Relaxed structures from a DFT study of Al(iPr-amd)I adsorbed on Al/Cu-terminated θ-CuAl2(101)

They can include metastable forms and reference structures, such as a clean host or a free molecule. Learned potentials proposed many of the starting structures, and made any amorphous part.

A slab (Al65C8Cu32H17IN2), relaxed in rev-vdW-DF2 with the first 40 atoms held:
125
Lattice="14.366 0 0 -5.9777 13.0633 0 0 0 25" pbc="T T F"
Al 4.841 0.175 6
Al 9.481 1.808 6
Al -0.245 3.441 6
Al 4.395 5.074 6
Al 9.035 6.707 6
Al -0.691 8.339 6
Al 3.949 9.972 6
Al 8.589 11.605 6
Cu 0.677 1.055 6.348
Cu 5.317 2.688 6.348
Cu 9.958 4.321 6.348
Cu 0.232 5.954 6.348
Cu 4.872 7.587 6.348
Cu 9.512 9.22 6.348
Cu -0.214 10.852 6.348
Cu 4.426 12.485 6.348
Al 12.49 0.901 6.696
Al 2.764 2.534 6.696
Al 7.404 4.167 6.696
Al -2.322 5.8 6.696
Al 2.318 7.433 6.696
Al 6.958 9.066 6.696
Al -2.768 10.699 6.696
Al 1.872 12.332 6.696
Al 7.045 1.556 7.896
Al 11.685 3.189 7.896
Al 1.959 4.822 7.896
Al 6.599 6.455 7.896
Al -3.127 8.088 7.896
Al 1.513 9.721 7.896
Al 6.153 11.353 7.896
Al -3.573 12.986 7.896
Cu 4.492 1.402 8.244
Cu 9.132 3.035 8.244
Cu -0.594 4.668 8.244
Cu 4.046 6.301 8.244
Cu 8.686 7.934 8.244
Cu -1.04 9.567 8.244
Cu 3.6 11.2 8.244
Cu 8.24 12.833 8.244
Al 10.024 0.642 8.585
Al 0.311 2.274 8.591
Al 4.953 3.91 8.579
Al 9.584 5.532 8.593
Al -0.131 7.185 8.568
Al 4.504 8.805 8.588
Al 9.141 10.445 8.588
Al -0.578 12.081 8.582
Al 12.466 0.837 9.743
Al -2.346 5.777 9.739
Al -2.777 10.667 9.749
Al 2.751 2.478 9.764
Al 7.378 4.115 9.762
Al 2.303 7.385 9.75
Al 6.934 9.016 9.766
Al 1.853 12.282 9.767
Cu 3.199 4.989 10.138
Cu 7.817 6.634 10.145
Cu -1.899 8.28 10.132
Cu 2.743 9.891 10.141
Cu 7.383 11.52 10.149
Cu 3.64 0.09 10.158
Cu 8.276 1.734 10.156
Cu -1.442 3.378 10.177
Al 5.719 1.519 10.5
Al 10.369 3.154 10.517
Al 0.666 4.772 10.502
Al 5.275 6.428 10.508
Al 9.902 8.083 10.472
Al 0.188 9.701 10.511
Al 4.83 11.309 10.508
Al -4.882 12.927 10.506
Al 9.972 0.571 11.616
Al 0.26 2.191 11.624
Al 4.878 3.854 11.645
Al 9.535 5.497 11.57
Al -0.186 7.096 11.564
Al 4.426 8.74 11.658
Al 9.05 10.383 11.673
Al -0.647 12.01 11.66
Cu 7.435 0.346 12.039
Cu 12.096 1.952 11.982
Cu 2.362 3.607 12.036
Cu 6.999 5.247 12.033
Cu -2.733 6.916 11.978
Cu 1.899 8.509 12.024
Cu 6.528 10.137 12.041
Cu -3.177 11.757 12.046
Al 7.334 2.839 12.344
Al 2.374 6.129 12.314
Al -2.832 9.358 12.344
Al 1.892 11.02 12.337
Al 2.765 1.206 12.351
Al 12.094 4.513 12.382
Al 6.963 7.747 12.365
Al 6.503 12.635 12.353
H 10.041 3.132 13.752
H -0.225 8.883 14.133
H 0.789 4.39 14.284
Al -2.831 6.668 14.302
N 12.146 4.706 14.491
C 10.127 3.313 14.835
H 12.159 2.635 14.975
C -1.014 5.209 15.019
H 9.503 4.182 15.097
C 0.187 4.357 15.219
N -1.084 6.507 15.169
C -0.237 8.796 15.231
H 9.725 2.426 15.347
C 11.574 3.534 15.252
H 0.961 7.006 15.255
H -0.083 3.307 15.385
H -1.204 9.164 15.609
H 0.557 9.449 15.62
C 0.002 7.359 15.677
I 9.706 7.402 15.901
H 0.829 4.712 16.034
C 11.656 3.762 16.762
H 11.095 4.665 17.047
H -1.677 3.867 17.123
C 0.035 7.263 17.206
H 11.209 2.903 17.284
H 0.2 6.233 17.554
H -0.919 7.616 17.625
H 0.844 7.893 17.601

A slab (Al65C8Cu32H17IN2), relaxed in rev-vdW-DF2 with the first 40 atoms held:
125
Lattice="14.366 0 0 -5.9777 13.0633 0 0 0 25" pbc="T T F"
Al 4.841 0.175 6
Al 9.481 1.808 6
Al -0.245 3.441 6
Al 4.395 5.074 6
Al 9.035 6.707 6
Al -0.691 8.339 6
Al 3.949 9.972 6
Al 8.589 11.605 6
Cu 0.677 1.055 6.348
Cu 5.317 2.688 6.348
Cu 9.958 4.321 6.348
Cu 0.232 5.954 6.348
Cu 4.872 7.587 6.348
Cu 9.512 9.22 6.348
Cu -0.214 10.852 6.348
Cu 4.426 12.485 6.348
Al 12.49 0.901 6.696
Al 2.764 2.534 6.696
Al 7.404 4.167 6.696
Al -2.322 5.8 6.696
Al 2.318 7.433 6.696
Al 6.958 9.066 6.696
Al -2.768 10.699 6.696
Al 1.872 12.332 6.696
Al 7.045 1.556 7.896
Al 11.685 3.189 7.896
Al 1.959 4.822 7.896
Al 6.599 6.455 7.896
Al -3.127 8.088 7.896
Al 1.513 9.721 7.896
Al 6.153 11.353 7.896
Al -3.573 12.986 7.896
Cu 4.492 1.402 8.244
Cu 9.132 3.035 8.244
Cu -0.594 4.668 8.244
Cu 4.046 6.301 8.244
Cu 8.686 7.934 8.244
Cu -1.04 9.567 8.244
Cu 3.6 11.2 8.244
Cu 8.24 12.833 8.244
Al 10.021 0.641 8.584
Al 0.309 2.273 8.591
Al 4.95 3.91 8.579
Al 9.585 5.533 8.592
Al -0.13 7.185 8.569
Al 4.502 8.804 8.589
Al 9.141 10.444 8.588
Al -0.58 12.081 8.581
Al 12.465 0.833 9.739
Al -2.344 5.777 9.741
Al -2.778 10.665 9.75
Al 2.75 2.478 9.764
Al 7.376 4.114 9.761
Al 2.302 7.383 9.754
Al 6.933 9.015 9.765
Al 1.851 12.28 9.768
Cu 3.195 4.989 10.14
Cu 7.814 6.634 10.143
Cu -1.9 8.277 10.133
Cu 2.741 9.889 10.142
Cu 7.383 11.518 10.148
Cu 3.638 0.088 10.158
Cu 8.272 1.733 10.157
Cu -1.446 3.378 10.178
Al 5.715 1.516 10.497
Al 10.364 3.147 10.512
Al 0.661 4.771 10.501
Al 5.272 6.428 10.508
Al 9.904 8.082 10.473
Al 0.188 9.698 10.511
Al 4.831 11.305 10.506
Al -4.883 12.924 10.505
Al 9.967 0.563 11.615
Al 0.256 2.188 11.62
Al 4.87 3.853 11.643
Al 9.528 5.499 11.562
Al -0.189 7.096 11.567
Al 4.425 8.739 11.658
Al 9.051 10.381 11.674
Al -0.65 12.007 11.66
Cu 7.431 0.343 12.039
Cu 12.091 1.941 11.975
Cu 2.355 3.604 12.037
Cu 6.994 5.244 12.03
Cu -2.731 6.913 11.985
Cu 1.899 8.507 12.026
Cu 6.529 10.133 12.041
Cu -3.179 11.755 12.047
Al 7.313 2.834 12.341
Al 2.355 6.121 12.323
Al -2.824 9.357 12.347
Al 1.885 11.017 12.34
Al 2.76 1.204 12.351
Al 12.048 4.496 12.373
Al 6.961 7.744 12.364
Al 6.5 12.629 12.352
H 9.935 3.138 13.705
H -0.163 8.768 14.193
H 0.737 4.309 14.324
Al -2.854 6.633 14.305
N 12.068 4.653 14.48
C 10.013 3.308 14.79
H 12.024 2.576 14.937
C -1.085 5.116 15.025
H 9.408 4.19 15.052
C 11.46 3.486 15.221
C 0.092 4.23 15.226
N -1.122 6.413 15.191
H 9.583 2.427 15.29
H -0.204 3.179 15.319
H 0.937 6.84 15.322
C -0.198 8.672 15.289
C -0.018 7.224 15.727
H -1.159 9.071 15.654
H 0.612 9.293 15.699
I 9.688 7.395 15.898
H 0.702 4.525 16.089
C 11.536 3.692 16.735
H 10.998 4.606 17.027
H 12.569 3.763 17.105
H 11.061 2.839 17.241
C -0.022 7.112 17.256
H 0.1 6.074 17.596
H -0.972 7.493 17.658
H 0.8 7.709 17.675

A slab (Al65C8Cu32H17IN2), relaxed in rev-vdW-DF2 with the first 40 atoms held:
125
Lattice="14.366 0 0 -5.9777 13.0633 0 0 0 25" pbc="T T F"
Al 4.841 0.175 6
Al 9.481 1.808 6
Al -0.245 3.441 6
Al 4.395 5.074 6
Al 9.035 6.707 6
Al -0.691 8.339 6
Al 3.949 9.972 6
Al 8.589 11.605 6
Cu 0.677 1.055 6.348
Cu 5.317 2.688 6.348
Cu 9.958 4.321 6.348
Cu 0.232 5.954 6.348
Cu 4.872 7.587 6.348
Cu 9.512 9.22 6.348
Cu -0.214 10.852 6.348
Cu 4.426 12.485 6.348
Al 12.49 0.901 6.696
Al 2.764 2.534 6.696
Al 7.404 4.167 6.696
Al -2.322 5.8 6.696
Al 2.318 7.433 6.696
Al 6.958 9.066 6.696
Al -2.768 10.699 6.696
Al 1.872 12.332 6.696
Al 7.045 1.556 7.896
Al 11.685 3.189 7.896
Al 1.959 4.822 7.896
Al 6.599 6.455 7.896
Al -3.127 8.088 7.896
Al 1.513 9.721 7.896
Al 6.153 11.353 7.896
Al -3.573 12.986 7.896
Cu 4.492 1.402 8.244
Cu 9.132 3.035 8.244
Cu -0.594 4.668 8.244
Cu 4.046 6.301 8.244
Cu 8.686 7.934 8.244
Cu -1.04 9.567 8.244
Cu 3.6 11.2 8.244
Cu 8.24 12.833 8.244
Al 10.044 0.634 8.6
Al 0.318 2.285 8.571
Al 4.947 3.907 8.588
Al 9.587 5.546 8.584
Al -0.13 7.183 8.581
Al 4.491 8.806 8.584
Al 9.135 10.443 8.586
Al -0.574 12.073 8.579
Al -2.334 5.761 9.747
Al 6.932 9.006 9.745
Al -2.783 10.639 9.748
Al 12.478 0.881 9.757
Al 2.747 2.488 9.754
Al 7.383 4.118 9.76
Al 2.297 7.381 9.772
Al 1.848 12.278 9.767
Cu 3.646 0.091 10.134
Cu 8.265 1.733 10.14
Cu -1.444 3.376 10.135
Cu 3.184 4.994 10.147
Cu 7.827 6.621 10.145
Cu -1.889 8.251 10.156
Cu 2.739 9.892 10.153
Cu 7.385 11.557 10.199
Al 5.716 1.52 10.497
Al 10.363 3.176 10.486
Al 0.632 4.795 10.516
Al 5.273 6.417 10.505
Al 9.938 8.008 10.494
Al 0.186 9.68 10.503
Al 4.825 11.298 10.508
Al -4.87 12.96 10.499
Al 9.974 0.601 11.564
Al 0.256 2.216 11.627
Al 4.86 3.843 11.649
Al 4.428 8.734 11.637
Al 9.099 10.335 11.569
Al -0.648 12.02 11.642
Al 9.509 5.479 11.654
Al -0.205 7.108 11.659
Cu 7.447 0.347 12.042
Cu 12.099 2.018 12.003
Cu 2.344 3.613 12.036
Cu 6.976 5.239 12.033
Cu -2.73 6.855 12.044
Cu 1.899 8.505 12.045
Cu 6.548 10.113 11.989
Cu -3.161 11.762 12.007
Al 2.818 1.23 12.322
Al 7.338 2.836 12.325
Al 6.95 7.735 12.35
Al -2.778 9.365 12.344
Al 1.817 11.001 12.336
Al 12.027 4.468 12.352
Al 2.311 6.114 12.358
Al 6.423 12.646 12.399
H -5.454 12.27 13.648
Al 12.363 1.81 14.328
H 9.532 3.289 14.344
H 4.641 10.879 14.527
N 6.459 12.839 14.511
C -5.538 12.278 14.747
H 7.19 10.886 14.915
H 8.663 1.017 14.978
C 5.152 12.887 15.026
H 0.729 0.218 15.1
H -4.81 11.549 15.131
H 3.259 11.876 15.086
N 10.755 1.069 15.179
C 4.327 11.662 15.235
C 7.424 11.927 15.214
C 9.339 3.024 15.396
C 9.424 1.518 15.61
H 8.339 3.396 15.657
I -0.579 3.112 15.982
H 10.081 3.544 16.023
H 4.455 11.262 16.253
C 7.333 12.063 16.735
H 13.508 0.038 17.041
C 9.191 1.161 17.081
H 6.358 11.759 17.138
H 8.096 11.42 17.198
H 9.203 0.076 17.254
H 8.211 1.544 17.401
H 9.966 1.623 17.709

A slab (Al65C8Cu32H17IN2), relaxed in rev-vdW-DF2 with the first 40 atoms held:
125
Lattice="14.366 0 0 -5.9777 13.0633 0 0 0 25" pbc="T T F"
Al 4.841 0.175 6
Al 9.481 1.808 6
Al -0.245 3.441 6
Al 4.395 5.074 6
Al 9.035 6.707 6
Al -0.691 8.339 6
Al 3.949 9.972 6
Al 8.589 11.605 6
Cu 0.677 1.055 6.348
Cu 5.317 2.688 6.348
Cu 9.958 4.321 6.348
Cu 0.232 5.954 6.348
Cu 4.872 7.587 6.348
Cu 9.512 9.22 6.348
Cu -0.214 10.852 6.348
Cu 4.426 12.485 6.348
Al 12.49 0.901 6.696
Al 2.764 2.534 6.696
Al 7.404 4.167 6.696
Al -2.322 5.8 6.696
Al 2.318 7.433 6.696
Al 6.958 9.066 6.696
Al -2.768 10.699 6.696
Al 1.872 12.332 6.696
Al 7.045 1.556 7.896
Al 11.685 3.189 7.896
Al 1.959 4.822 7.896
Al 6.599 6.455 7.896
Al -3.127 8.088 7.896
Al 1.513 9.721 7.896
Al 6.153 11.353 7.896
Al -3.573 12.986 7.896
Cu 4.492 1.402 8.244
Cu 9.132 3.035 8.244
Cu -0.594 4.668 8.244
Cu 4.046 6.301 8.244
Cu 8.686 7.934 8.244
Cu -1.04 9.567 8.244
Cu 3.6 11.2 8.244
Cu 8.24 12.833 8.244
Al 10.039 0.641 8.584
Al 0.315 2.274 8.589
Al 4.942 3.916 8.581
Al 9.591 5.542 8.585
Al -0.13 7.17 8.6
Al 4.51 8.815 8.582
Al 9.143 10.44 8.594
Al -0.577 12.065 8.589
Al 7.382 4.127 9.749
Al 12.467 0.848 9.762
Al 2.737 2.492 9.794
Al -2.345 5.747 9.761
Al 2.315 7.396 9.758
Al 6.937 9.02 9.76
Al -2.789 10.649 9.773
Al 1.86 12.279 9.768
Cu 3.641 0.089 10.137
Cu 8.278 1.726 10.141
Cu -1.458 3.362 10.145
Cu 7.831 6.626 10.14
Cu -1.901 8.266 10.147
Cu 2.748 9.894 10.144
Cu 3.18 5.013 10.172
Cu 7.381 11.526 10.15
Al 5.727 1.521 10.517
Al 10.356 3.161 10.506
Al 0.641 4.78 10.512
Al 5.277 6.439 10.516
Al 9.913 8.059 10.507
Al 0.203 9.696 10.499
Al 4.828 11.323 10.509
Al -4.893 12.937 10.496
Al 0.227 2.203 11.601
Al 4.903 3.861 11.594
Al -0.176 7.125 11.571
Al 9.965 0.581 11.655
Al 9.51 5.483 11.655
Al 4.431 8.749 11.662
Al 9.069 10.378 11.654
Al -0.652 12.009 11.652
Cu 7.44 0.344 12.034
Cu 12.068 1.977 12.033
Cu 6.985 5.258 12.044
Cu -2.735 6.875 12.024
Cu 1.919 8.501 12.018
Cu 6.536 10.151 12.04
Cu -3.183 11.773 12.044
Cu 2.351 3.621 12.054
Al 2.721 1.192 12.333
Al 7.471 2.875 12.311
Al 7.004 7.769 12.319
Al 12.017 4.475 12.352
Al -2.773 9.379 12.355
Al 1.873 11.004 12.358
Al 6.505 12.649 12.358
Al 2.253 6.111 12.508
H -0.2 6.524 14.123
H 5.092 2.198 14.191
Al 2.194 3.899 14.399
H 5.435 6.632 14.555
N 2.342 5.892 14.691
H 1.765 7.916 14.983
H 5.986 4.329 15.172
C 3.644 5.676 15.154
C 0.045 6.634 15.191
H 4.189 7.753 15.169
C 5.183 2.326 15.281
N 3.881 4.388 15.255
C 4.645 6.767 15.322
C 1.524 6.924 15.415
H 6.131 1.862 15.591
H -0.565 7.462 15.58
C 5.158 3.797 15.679
H -0.252 5.704 15.7
H 4.356 1.783 15.766
I 0.672 2.609 15.965
H 5.14 6.736 16.301
C 1.815 6.924 16.917
C 5.304 3.936 17.199
H 2.842 7.23 17.157
H 1.636 5.923 17.341
H 1.137 7.63 17.417
H 6.258 3.496 17.521
H 5.285 4.983 17.53
H 4.485 3.402 17.703
